First-principles data

Task: estimate the hybrid DFT (HSE06) result for ordered Hf$_{1.5}$Zr$_{1.5}$CP [Cm, #8] (remark: doubtful: it includes the strain energy of another functional's geometry).
Answer: formation enthalpy -1.18 eV per atom